{"formula": "HfSiC2", "sg": "P3m1, no. 156", "xc": "DFT (PBEsol)", "G_Hill [GPa]": 34.41, "Hill Young's modulus EH [GPa]": 96.88, "second-order elastic constant C11 [GPa]": 297.1, "second-order elastic constant C12 [GPa]": 103.0, "second-order elastic constant C13 [GPa]": 109.2}
{"formula": "CdHgTe2", "sg": "R3m", "xc": "Stillinger-Weber (force field)", "G_Hill [GPa]": 17.08, "Hill Young's modulus EH [GPa]": 45.18, "second-order elastic constant C11 [GPa]": 67.40, "second-order elastic constant C12 [GPa]": 31.20, "second-order elastic constant C13 [GPa]": 28.84, "second-order elastic constant C33 [GPa]": 69.62}
{"formula": "KSrI3", "sg": "P4/mbm, no. 127", "xc": "DFT (PBE)", "G_Hill [GPa]": 5.20, "Hill Young's modulus EH [GPa]": 13.84, "second-order elastic constant C11 [GPa]": 17.74, "second-order elastic constant C12 [GPa]": 14.00, "second-order elastic constant C13 [GPa]": 6.15}
{"formula": "CoRuSn4", "sg": "P4/mmm, no. 123", "xc": "MACE-MPA-0 (machine-learned potential)", "G_Hill [GPa]": 29.94, "Hill Young's modulus EH [GPa]": 81.22, "second-order elastic constant C11 [GPa]": 128.9, "second-order elastic constant C12 [GPa]": 77.01, "second-order elastic constant C13 [GPa]": 74.53, "second-order elastic constant C33 [GPa]": 140.0}
{"formula": "CoPtCu2", "sg": "Cmmm, no. 65", "xc": "EAM (force field)", "G_Hill [GPa]": 52.75, "Hill Young's modulus EH [GPa]": 143.5, "isotropic Poisson ratio (VRH)": 0.360, "polycrystalline longitudinal elastic wave velocity vl [km s⁻¹]": 4.258, "transverse elastic wave velocity in the polycrystal [km s⁻¹]": 1.988, "Debye temperature derived from elastic moduli [K]": 292.3}
{"formula": "MoO3", "sg": "Pm-3m, no. 221", "xc": "DFT (PBEsol)", "G_Hill [GPa]": 116.4, "Hill Young's modulus EH [GPa]": 297.6, "second-order elastic constant C11 [GPa]": 574.1, "second-order elastic constant C12 [GPa]": 48.93, "second-order elastic constant C44 [GPa]": 62.68, "isotropic Poisson ratio (VRH)": 0.279}
{"formula": "Na6LiAgS4", "sg": "C2/m", "xc": "PET-OMat-S (machine-learned potential)", "G_Hill [GPa]": 14.28, "Hill Young's modulus EH [GPa]": 36.52}
{"formula": "Mn3Co3In2N2", "sg": "Pmmm, no. 47", "xc": "MACE-MPA-0 (machine-learned potential)", "G_Hill [GPa]": 77.96, "Hill Young's modulus EH [GPa]": 198.7}
{"formula": "Cs4Cl3Br", "sg": "Pmmm", "xc": "MACE-MPA-0 (machine-learned potential)", "G_Hill [GPa]": 6.74, "Hill Young's modulus EH [GPa]": 17.55, "isotropic Poisson ratio (VRH)": 0.302, "polycrystalline longitudinal elastic wave velocity vl [km s⁻¹]": 2.473, "transverse elastic wave velocity in the polycrystal [km s⁻¹]": 1.317, "Debye temperature derived from elastic moduli [K]": 129.9}
{"formula": "HfNF", "sg": "F-43m, no. 216", "xc": "rSCAN", "G_Hill [GPa]": 96.66, "Hill Young's modulus EH [GPa]": 255.4, "second-order elastic constant C11 [GPa]": 504.8, "second-order elastic constant C12 [GPa]": 104.2, "second-order elastic constant C44 [GPa]": 56.52}
{"formula": "LiBiSn2O6", "sg": "P4/mmm, no. 123", "xc": "DFT (PBE)", "G_Hill [GPa]": 67.27, "Hill Young's modulus EH [GPa]": 175.0, "second-order elastic constant C11 [GPa]": 266.1, "second-order elastic constant C12 [GPa]": 71.71, "second-order elastic constant C13 [GPa]": 93.06}
{"formula": "LaYAl2O6", "sg": "P-3m1", "xc": "MACE-MPA-0 (machine-learned potential)", "G_Hill [GPa]": 35.48, "Hill Young's modulus EH [GPa]": 98.57, "second-order elastic constant C11 [GPa]": 149.7, "second-order elastic constant C12 [GPa]": 137.7, "second-order elastic constant C13 [GPa]": 133.7, "second-order elastic constant C33 [GPa]": 268.8}
{"formula": "ordered AlAs0.5Sb0.5", "sg": "P-4m2, no. 115", "xc": "PET-OMat-S (machine-learned potential)", "G_Hill [GPa]": 32.76, "Hill Young's modulus EH [GPa]": 82.57, "second-order elastic constant C11 [GPa]": 107.7, "second-order elastic constant C12 [GPa]": 22.60, "second-order elastic constant C13 [GPa]": 42.12, "second-order elastic constant C33 [GPa]": 87.75}
{"formula": "ordered Cd1.5Zn1.5P2", "sg": "P-43m, no. 215", "xc": "PET-OMat-S (machine-learned potential)", "G_Hill [GPa]": 17.01, "Hill Young's modulus EH [GPa]": 46.31, "second-order elastic constant C11 [GPa]": 90.55, "second-order elastic constant C12 [GPa]": 38.24, "second-order elastic constant C44 [GPa]": 12.66}
{"formula": "YGaSb2", "sg": "C222_1, no. 20", "xc": "PET-OMat-S (machine-learned potential)", "G_Hill [GPa]": 30.83, "Hill Young's modulus EH [GPa]": 78.28, "isotropic Poisson ratio (VRH)": 0.270, "polycrystalline longitudinal elastic wave velocity vl [km s⁻¹]": 3.891, "transverse elastic wave velocity in the polycrystal [km s⁻¹]": 2.186, "Debye temperature derived from elastic moduli [K]": 244.8}
{"formula": "WCoNiPdSi8", "sg": "R3m, no. 160", "xc": "PET-OMat-S (machine-learned potential)", "G_Hill [GPa]": 49.93, "Hill Young's modulus EH [GPa]": 134.7, "second-order elastic constant C11 [GPa]": 205.1, "second-order elastic constant C12 [GPa]": 131.3, "second-order elastic constant C13 [GPa]": 103.9, "second-order elastic constant C33 [GPa]": 250.9}
{"formula": "Cd3HgS3Se", "sg": "P3m1, no. 156", "xc": "Stillinger-Weber (force field)", "G_Hill [GPa]": 34.23, "Hill Young's modulus EH [GPa]": 86.10, "second-order elastic constant C11 [GPa]": 106.9, "second-order elastic constant C12 [GPa]": 36.29, "second-order elastic constant C13 [GPa]": 33.48, "second-order elastic constant C33 [GPa]": 112.9}
{"formula": "NaLiTa2O6", "sg": "Pmm2", "xc": "SevenNet-0 (machine-learned potential)", "G_Hill [GPa]": 71.50, "Hill Young's modulus EH [GPa]": 185.7}
{"formula": "Ba2MnFeO6", "sg": "P4/mmm, no. 123", "xc": "PET-OMat-S (machine-learned potential)", "G_Hill [GPa]": 74.48, "Hill Young's modulus EH [GPa]": 183.6, "second-order elastic constant C11 [GPa]": 227.8, "second-order elastic constant C12 [GPa]": 50.76, "second-order elastic constant C13 [GPa]": 70.95, "second-order elastic constant C33 [GPa]": 189.3}
{"formula": "Ni2PtPd", "sg": "I4/mmm", "xc": "PET-OMat-S (machine-learned potential)", "G_Hill [GPa]": 76.14, "Hill Young's modulus EH [GPa]": 202.2, "second-order elastic constant C11 [GPa]": 272.8, "second-order elastic constant C12 [GPa]": 155.3, "second-order elastic constant C13 [GPa]": 165.8, "second-order elastic constant C33 [GPa]": 239.7}
{"formula": "K3Co2Cl7", "sg": "I4/mmm, no. 139", "xc": "PET-OMat-S (machine-learned potential)", "G_Hill [GPa]": 11.26, "Hill Young's modulus EH [GPa]": 29.57, "second-order elastic constant C11 [GPa]": 42.93, "second-order elastic constant C12 [GPa]": 15.74, "second-order elastic constant C13 [GPa]": 19.05, "second-order elastic constant C33 [GPa]": 44.85}
{"formula": "γ''-FeN", "xc": "PET-OMat-S (machine-learned potential)", "G_Hill [GPa]": 56.63, "Hill Young's modulus EH [GPa]": 158.1, "second-order elastic constant C11 [GPa]": 299.7, "second-order elastic constant C12 [GPa]": 231.3, "second-order elastic constant C44 [GPa]": 79.37, "isotropic Poisson ratio (VRH)": 0.396}
{"formula": "Sr2ZrSnO6", "sg": "Pmm2", "xc": "SevenNet-l3i5 (machine-learned potential)", "G_Hill [GPa]": 64.41, "Hill Young's modulus EH [GPa]": 166.6, "isotropic Poisson ratio (VRH)": 0.293, "polycrystalline longitudinal elastic wave velocity vl [km s⁻¹]": 6.296, "transverse elastic wave velocity in the polycrystal [km s⁻¹]": 3.405, "Debye temperature derived from elastic moduli [K]": 465.2}
{"formula": "Sc3Ga3AlN7", "sg": "Cm, no. 8", "xc": "PET-MAD-S 1.6 (machine-learned potential)", "G_Hill [GPa]": 133.4, "Hill Young's modulus EH [GPa]": 332.3, "isotropic Poisson ratio (VRH)": 0.246, "polycrystalline longitudinal elastic wave velocity vl [km s⁻¹]": 8.489, "transverse elastic wave velocity in the polycrystal [km s⁻¹]": 4.928, "Debye temperature derived from elastic moduli [K]": 752.4}
{"formula": "SnSi5C6", "sg": "P3m1, no. 156", "xc": "PET-MAD-S 1.6 (machine-learned potential)", "G_Hill [GPa]": 151.8, "Hill Young's modulus EH [GPa]": 362.2, "second-order elastic constant C11 [GPa]": 419.4, "second-order elastic constant C12 [GPa]": 107.6, "second-order elastic constant C13 [GPa]": 59.14, "second-order elastic constant C33 [GPa]": 480.1}
{"formula": "ScSi2TaO8", "sg": "I-4", "xc": "MACE-MPA-0 (machine-learned potential)", "G_Hill [GPa]": 93.48, "Hill Young's modulus EH [GPa]": 244.6, "second-order elastic constant C11 [GPa]": 424.7, "second-order elastic constant C12 [GPa]": 171.4, "second-order elastic constant C13 [GPa]": 128.8, "second-order elastic constant C33 [GPa]": 268.9}
{"formula": "Y4AgHg2In", "sg": "R-3m, no. 166", "xc": "PET-OMat-S (machine-learned potential)", "G_Hill [GPa]": 21.01, "Hill Young's modulus EH [GPa]": 56.32, "second-order elastic constant C11 [GPa]": 95.28, "second-order elastic constant C12 [GPa]": 46.36, "second-order elastic constant C13 [GPa]": 36.35, "second-order elastic constant C33 [GPa]": 100.8}
{"formula": "PtZn2", "sg": "Fm-3m", "xc": "PET-MAD-S 1.6 (machine-learned potential)", "G_Hill [GPa]": 11.08, "Hill Young's modulus EH [GPa]": 32.19, "second-order elastic constant C11 [GPa]": 127.2, "second-order elastic constant C12 [GPa]": 105.0, "second-order elastic constant C44 [GPa]": 11.04, "isotropic Poisson ratio (VRH)": 0.452}
{"formula": "AgNiZn", "sg": "P-62m, no. 189", "xc": "SevenNet-0 (machine-learned potential)", "G_Hill [GPa]": 17.74, "Hill Young's modulus EH [GPa]": 50.62, "second-order elastic constant C11 [GPa]": 122.5, "second-order elastic constant C12 [GPa]": 106.0, "second-order elastic constant C13 [GPa]": 107.0, "second-order elastic constant C33 [GPa]": 155.7}
{"formula": "ZrHfMn", "sg": "Imma, no. 74", "xc": "SevenNet-0 (machine-learned potential)", "G_Hill [GPa]": 22.97, "Hill Young's modulus EH [GPa]": 65.45}
{"formula": "ordered Sn0.125Si0.375Ge0.5", "sg": "P-43m, no. 215", "xc": "PET-OMat-S (machine-learned potential)", "G_Hill [GPa]": 43.68, "Hill Young's modulus EH [GPa]": 106.5, "second-order elastic constant C11 [GPa]": 105.7, "second-order elastic constant C12 [GPa]": 41.77, "second-order elastic constant C44 [GPa]": 53.85, "isotropic Poisson ratio (VRH)": 0.219}
{"formula": "NbCo2Cu", "sg": "P3m1, no. 156", "xc": "MACE-MPA-0 (machine-learned potential)", "G_Hill [GPa]": 42.21, "Hill Young's modulus EH [GPa]": 115.1, "second-order elastic constant C11 [GPa]": 210.8, "second-order elastic constant C12 [GPa]": 159.9, "second-order elastic constant C13 [GPa]": 70.06, "second-order elastic constant C33 [GPa]": 248.1}